Calculated properties

SrAg2SiS4 (I222) by r2SCAN+rVV10 => shear modulus 21 GPa, Young's modulus 56 GPa
MoCu2Zn6Sn7As16 (#81), (101) surface by RPBE (remark: relaxed again to a volume 9% larger than its try's) => DFT (RPBE) adsorption energy for H* -0.62 eV
GaAlN2 (Pmc21), (010) surface by r2SCAN meta-GGA => surface energy 1.93 J/m2
PbMg2O4 (#91) by r2SCAN meta-GGA (remark: with spin-orbit coupling) => energy above the lowest-energy combination of other phases 34 meV per atom
Sc2AsP (R-3m), (10-14) surface by DFT (PBEsol) => surface energy 0.84 J/m2
NiCu17Ge2 (#25) by r2SCAN meta-GGA => theoretical density 9.09 g cm⁻³, energy above the lowest-energy combination of other phases 35 meV per atom, cohesive energy 3.92 eV atom⁻¹, N(E_F) 0.32 per eV per atom
Sr2La2Mg2TaSbO12 (#146) by HSE06 hybrid DFT => ΔH_f -2.94 eV atom⁻¹
LaRhGe3 (Pm-3n) by r2SCAN meta-GGA => V/N 19.3 A^3/atom